Relaxed structures from a DFT study of C on Zn's site in MgZnO2 (Pmc21)

They can include metastable forms and reference structures, such as a clean host or a free molecule. Learned potentials proposed many of the starting structures, and made any amorphous part.

A periodic cell (CMg16O32Zn15), relaxed in r2SCAN:
64
Lattice="-6.5291 5.614 5.1527 -6.5291 5.614 -5.1527 -6.5291 -5.614 5.1527" pbc="T T T"
Mg -6.447 4.426 -2.803
Mg -9.78 4.679 -2.577
O -4.929 3.55 -1.966
O -8.12 3.777 -2.042
O -9.715 6.547 -1.955
Mg -6.51 0.928 -0.084
Zn -8.143 3.81 -0.058
Mg -9.788 0.959 -0.029
Mg -3.258 0.952 0.012
Zn -4.943 3.719 0.006
Mg -9.792 6.578 0.01
Zn -11.39 9.339 -0.049
O -11.424 1.89 0.14
Zn -11.432 3.796 0.077
O -13.095 10.238 0.424
O -8.14 1.878 0.534
O -4.911 1.833 0.607
O -13.098 4.711 0.627
O -9.752 4.726 0.602
O -6.525 4.734 0.641
O -11.444 7.462 0.564
Zn -7.807 2.049 2.397
Zn -14.722 7.487 2.522
Mg -9.942 -1.012 2.599
Mg -6.551 -0.937 2.577
Zn -4.828 1.836 2.581
Zn -14.66 1.92 2.606
Mg -13.053 4.627 2.595
Mg -9.808 4.654 2.571
Mg -6.517 4.693 2.634
Zn -11.417 7.32 2.559
C -11.939 0.685 2.903
O -8.164 3.747 3.122
O -4.884 3.734 3.125
O -16.275 6.5 3.15
O -13.122 6.529 3.117
O -8.232 -1.747 3.193
O -4.9 -1.69 3.214
O -6.518 0.93 3.207
O -14.719 3.774 3.181
O -9.752 6.527 3.205
O -11.418 3.97 3.25
O -10.707 0.76 3.375
O -12.859 1.371 3.538
Mg -6.527 -4.672 5.134
Zn -11.45 3.748 5.131
Zn -8.255 3.724 5.11
Zn -8.172 -1.858 5.18
Mg -6.569 0.951 5.179
Zn -14.715 3.802 5.166
Mg -9.966 1.005 5.3
Mg -13.047 1.078 5.555
O -9.838 -0.91 5.722
O -8.242 1.834 5.657
O -8.14 -3.759 5.79
O -14.761 1.936 5.787
O -16.363 4.729 5.803
O -13.109 4.735 5.782
O -9.781 4.722 5.783
O -11.43 1.997 6.032
Mg -9.795 -0.954 7.692
Zn -14.756 1.97 7.778
Zn -11.412 1.976 8.056
O -13.141 0.952 8.267

A periodic cell (CMg16O32Zn15, charge +2), relaxed in HSE06 with forces of up to 0.23 eV/Å left:
64
Lattice="-6.5291 5.614 5.1527 -6.5291 5.614 -5.1527 -6.5291 -5.614 5.1527" pbc="T T T"
Mg -6.449 4.666 -2.594
O -4.899 3.711 -1.963
O -8.106 3.789 -2.023
O -9.756 6.508 -1.969
Mg -6.513 0.937 -0.041
Mg -3.285 0.937 -0.042
Zn -4.899 3.735 0.03
Zn -11.428 3.806 0.03
Zn -8.128 3.766 -0.04
Mg -13.076 6.55 0.025
Mg -9.78 6.55 0.024
Zn -11.428 9.344 -0.039
Mg -13.075 0.972 0.104
Mg -9.778 0.971 0.102
O -4.899 1.849 0.602
O -8.133 1.877 0.588
O -13.068 4.651 0.61
O -9.787 4.651 0.61
O -6.525 4.767 0.552
O -11.428 7.465 0.561
O -13.039 10.325 0.617
O -11.426 1.835 1.103
C -11.425 1.839 2.547
Zn -14.839 1.979 2.511
Zn -8.018 1.979 2.511
Zn -11.427 7.456 2.549
Mg -9.876 -0.951 2.559
Mg -6.543 -0.976 2.559
Mg -3.255 -0.977 2.56
Zn -4.899 1.863 2.589
Mg -13.077 4.545 2.563
Mg -9.779 4.543 2.563
Mg -6.516 4.735 2.564
Zn -14.676 7.472 2.581
O -12.586 1.165 3.017
O -10.263 1.161 3.015
O -11.429 3.21 2.982
O -8.219 -1.826 3.13
O -4.899 3.765 3.127
O -13.038 6.439 3.136
O -9.817 6.437 3.135
O -4.899 -1.861 3.224
O -6.571 0.895 3.184
O -14.731 3.763 3.18
O -8.123 3.764 3.179
O -16.331 6.584 3.282
Zn -8.198 -1.847 5.113
Mg -13.001 1.025 5.118
Mg -9.854 1.024 5.118
Zn -14.73 3.746 5.177
Zn -11.427 3.69 5.237
Zn -8.126 3.746 5.176
O -8.194 -3.738 5.74
O -9.802 -0.848 5.705
O -14.659 1.851 5.72
O -8.197 1.852 5.721
O -13.036 4.665 5.705
O -9.819 4.666 5.706
O -11.427 1.87 5.821
O -16.345 4.711 5.769
Mg -9.81 -0.88 7.717
Zn -14.708 1.857 7.733
Zn -11.428 1.871 7.784
O -13.054 0.97 8.437

A periodic cell (CMg16O32Zn15), relaxed in HSE06 with forces of up to 0.30 eV/Å left:
64
Lattice="-6.5291 5.614 5.1527 -6.5291 5.614 -5.1527 -6.5291 -5.614 5.1527" pbc="T T T"
Mg -9.786 4.69 -2.567
Mg -6.568 4.668 -2.537
O -8.198 3.697 -2.009
O -4.949 3.694 -1.974
O -9.913 6.544 -1.967
Mg -9.765 0.97 -0.082
Mg -6.497 0.92 -0.047
Mg -3.286 0.942 0.009
Zn -4.935 3.717 0.012
Zn -11.404 3.764 -0.028
Zn -8.139 3.79 -0.042
Mg -9.822 6.578 -0.007
Zn -11.439 9.383 0.035
Mg -13.071 0.968 0.104
O -11.399 1.883 0.174
O -8.103 1.871 0.449
O -4.917 1.839 0.599
O -13.06 4.685 0.609
O -9.786 4.709 0.621
O -6.522 4.704 0.626
O -11.474 7.473 0.562
O -13.055 10.303 0.653
Zn -8.169 2.051 2.414
Mg -6.603 -0.914 2.549
Mg -13.157 4.594 2.533
Zn -11.435 7.456 2.537
Mg -9.916 -0.918 2.637
Zn -14.759 1.822 2.591
Zn -4.987 1.871 2.587
Mg -16.322 4.569 2.6
Mg -9.644 4.642 2.567
Mg -6.448 4.756 2.589
Zn -14.642 7.455 2.59
C -10.16 2.018 2.996
O -4.94 -1.746 3.11
O -6.683 0.96 3.132
O -13.017 6.42 3.144
O -16.29 6.468 3.055
O -8.246 -1.797 3.158
O -10.875 3.094 3.238
O -14.698 3.716 3.215
O -4.895 3.745 3.203
O -8.013 3.858 3.198
O -9.854 6.476 3.191
O -13.337 0.809 3.252
O -10.472 0.907 3.552
Zn -8.175 -1.888 5.136
Mg -13.091 0.976 5.132
Mg -6.586 0.954 5.116
Zn -14.737 3.735 5.205
Zn -8.121 3.74 5.159
Zn -11.403 3.647 5.455
Mg -9.918 0.935 5.589
O -8.213 -3.739 5.749
O -8.207 1.848 5.742
O -13.045 4.666 5.702
O -9.792 4.675 5.746
O -9.811 -0.986 5.786
O -14.75 1.877 5.793
O -16.332 4.755 5.821
O -11.556 1.842 6.008
Zn -14.745 1.883 7.764
Zn -11.504 1.895 8.039
O -13.175 0.943 8.419

A periodic cell (CMg16O32Zn15, charge +2), relaxed in DD-RSH-CAM with forces of up to 0.13 eV/Å left:
64
Lattice="-6.5291 5.614 5.1527 -6.5291 5.614 -5.1527 -6.5291 -5.614 5.1527" pbc="T T T"
Mg -9.779 4.652 -2.582
Mg -6.447 4.657 -2.601
O -4.898 3.713 -1.977
O -8.105 3.794 -2.022
O -9.758 6.521 -1.971
Mg -6.508 0.927 -0.037
Mg -3.288 0.926 -0.037
Zn -4.899 3.735 0.022
Zn -11.427 3.821 0.037
Zn -8.121 3.769 -0.039
Mg -9.776 6.553 0.014
Zn -11.428 9.345 -0.037
Mg -13.082 0.951 0.101
Mg -9.772 0.951 0.1
O -4.898 1.846 0.591
O -8.134 1.869 0.578
O -13.075 4.66 0.604
O -9.78 4.661 0.604
O -6.517 4.764 0.568
O -11.428 7.46 0.558
O -13.046 10.316 0.619
O -11.427 1.826 1.116
C -11.429 1.844 2.542
Zn -14.834 1.984 2.504
Zn -8.023 1.983 2.504
Mg -13.09 4.562 2.545
Mg -9.764 4.564 2.545
Mg -9.879 -0.955 2.551
Mg -6.547 -0.962 2.571
Zn -4.899 1.865 2.58
Mg -6.512 4.73 2.576
Zn -11.428 7.443 2.55
Zn -14.68 7.475 2.582
O -12.573 1.174 3.009
O -10.281 1.176 3.008
O -11.426 3.198 2.977
O -8.222 -1.819 3.13
O -4.899 3.765 3.129
O -13.044 6.44 3.145
O -9.812 6.442 3.145
O -4.898 -1.849 3.224
O -6.569 0.906 3.181
O -14.728 3.772 3.17
O -8.128 3.771 3.17
O -16.332 6.578 3.283
Zn -8.205 -1.845 5.113
Mg -12.994 1.012 5.129
Mg -9.86 1.011 5.129
Mg -6.549 0.939 5.167
Zn -14.716 3.741 5.172
Zn -8.14 3.742 5.173
Zn -11.428 3.688 5.255
O -8.192 -3.744 5.731
O -9.808 -0.85 5.72
O -14.653 1.844 5.717
O -8.202 1.844 5.716
O -13.038 4.666 5.723
O -9.818 4.666 5.723
O -11.427 1.861 5.828
O -16.338 4.702 5.772
Mg -9.815 -0.885 7.728
Zn -14.703 1.86 7.736
Zn -11.427 1.88 7.795
O -13.051 0.965 8.436

A periodic cell (CMg16O32Zn15), relaxed in HSE06 with forces of up to 0.17 eV/Å left:
64
Lattice="-6.5291 5.614 5.1527 -6.5291 5.614 -5.1527 -6.5291 -5.614 5.1527" pbc="T T T"
Mg -9.786 4.704 -2.578
Mg -6.56 4.682 -2.53
O -8.2 3.72 -2.007
O -4.949 3.693 -1.975
O -9.902 6.553 -1.969
Mg -9.755 0.965 -0.081
Mg -6.493 0.924 -0.045
Mg -3.283 0.943 0.007
Zn -4.935 3.716 0.008
Zn -11.41 3.787 -0.034
Zn -8.14 3.796 -0.038
Mg -9.825 6.573 -0.008
Zn -11.442 9.384 0.042
Mg -13.076 0.96 0.089
O -11.403 1.891 0.104
O -8.102 1.877 0.442
O -4.911 1.84 0.598
O -13.069 4.698 0.592
O -9.793 4.703 0.633
O -6.521 4.702 0.623
O -11.476 7.473 0.557
O -13.058 10.306 0.659
Zn -8.178 2.032 2.408
Mg -6.604 -0.916 2.542
Mg -13.229 4.661 2.504
Zn -11.435 7.46 2.531
Mg -9.911 -0.921 2.637
Zn -14.737 1.827 2.592
Zn -4.981 1.871 2.583
Mg -16.338 4.564 2.608
Mg -9.649 4.633 2.582
Mg -6.455 4.75 2.583
Zn -14.654 7.482 2.589
C -10.131 1.977 3.018
O -4.936 -1.73 3.102
O -6.678 0.959 3.117
O -16.274 6.461 3.059
O -13.025 6.451 3.146
O -8.245 -1.804 3.154
O -14.708 3.716 3.218
O -4.907 3.742 3.212
O -8.014 3.843 3.196
O -9.864 6.474 3.191
O -13.309 0.831 3.262
O -10.812 3.045 3.286
O -10.445 0.862 3.567
Zn -8.182 -1.893 5.128
Mg -6.589 0.968 5.095
Mg -13.089 0.979 5.151
Zn -14.737 3.733 5.204
Zn -8.123 3.739 5.156
Zn -11.406 3.637 5.472
Mg -9.923 0.923 5.595
O -8.211 1.848 5.738
O -13.047 4.665 5.694
O -9.793 4.675 5.736
O -8.206 -3.741 5.75
O -9.81 -1 5.797
O -14.756 1.876 5.791
O -16.333 4.754 5.823
O -11.556 1.835 6.035
Zn -14.752 1.876 7.76
Zn -11.5 1.895 8.084
O -13.19 0.934 8.411

A periodic cell (CMg16O32Zn15), relaxed in DD-RSH-CAM with forces of up to 0.43 eV/Å left:
64
Lattice="-6.5291 5.614 5.1527 -6.5291 5.614 -5.1527 -6.5291 -5.614 5.1527" pbc="T T T"
Mg -9.789 4.714 -2.569
Mg -6.57 4.687 -2.535
O -8.205 3.724 -2.013
O -4.947 3.702 -1.98
O -9.899 6.554 -1.957
Mg -9.762 0.964 -0.078
Zn -8.144 3.796 -0.051
Mg -6.497 0.916 -0.044
Mg -3.281 0.931 0.008
O -11.412 1.881 0.049
Zn -4.936 3.718 0.009
Zn -11.42 3.779 -0.048
Mg -9.822 6.566 -0.002
Zn -11.448 9.381 0.038
Mg -13.08 0.955 0.051
O -8.1 1.874 0.438
O -4.911 1.832 0.586
O -13.082 4.7 0.587
O -9.798 4.696 0.63
O -6.525 4.684 0.639
O -11.474 7.468 0.562
O -13.059 10.312 0.657
Zn -8.11 2.057 2.401
Mg -6.604 -0.908 2.549
Mg -13.294 4.713 2.478
Zn -11.435 7.457 2.54
Mg -9.911 -0.93 2.625
Zn -14.736 1.823 2.597
Zn -4.959 1.872 2.578
Mg -16.352 4.578 2.612
Mg -9.642 4.626 2.574
Mg -6.458 4.751 2.587
Zn -14.667 7.49 2.591
C -10.092 1.981 3.037
O -4.938 -1.727 3.091
O -6.647 0.961 3.128
O -16.27 6.461 3.068
O -8.247 -1.802 3.152
O -14.723 3.726 3.204
O -4.911 3.746 3.207
O -8.008 3.856 3.201
O -13.036 6.464 3.152
O -9.861 6.465 3.195
O -13.358 0.792 3.312
O -10.767 3.038 3.308
O -10.399 0.876 3.571
Zn -8.198 -1.895 5.128
Mg -6.586 0.968 5.099
Mg -13.096 0.96 5.177
Zn -14.735 3.735 5.2
Zn -8.132 3.745 5.166
Zn -11.404 3.632 5.483
Mg -9.917 0.92 5.582
O -8.203 -3.749 5.744
O -8.206 1.844 5.744
O -13.049 4.665 5.709
O -9.816 -0.994 5.81
O -14.763 1.88 5.792
O -9.794 4.679 5.76
O -16.339 4.751 5.819
O -11.544 1.822 6.032
Zn -14.755 1.875 7.757
Zn -11.495 1.892 8.07
O -13.187 0.931 8.389
